Computed values

At the HSE06 level, Co₄PtSc₅ [P4/mmm] shows a density of states within about 0.2 eV of the Fermi level of 0.351 states/eV per atom, a spin polarisation near the Fermi level of 6.87 %, a shear modulus (Hill average) of 68.93 GPa, a Young's modulus (Hill average) of 164.8 GPa, an elastic constant C11 of 177.5 GPa and an elastic constant C12 of 45.82 GPa.

At the r2SCAN+rVV10 level, BiHf₃ [Pm3̄n] shows a density of states within about 0.2 eV of the Fermi level of 1.153 states/eV per atom.

According to r2SCAN+SOC, CaCuPtSi2 [I-4m2] (-1.2% biaxial strain in the (001) plane) has a density of states within about 0.2 eV of the Fermi level of 0.436 states/eV per atom, an energy relative to the unstrained cell of 2.668 meV/atom and a mean in-plane stress, positive in tension of -2.117 GPa.

At the LDA level, AlGeMo₆ [Pm3̄] shows a density of states within about 0.2 eV of the Fermi level of 0.494 states/eV per atom.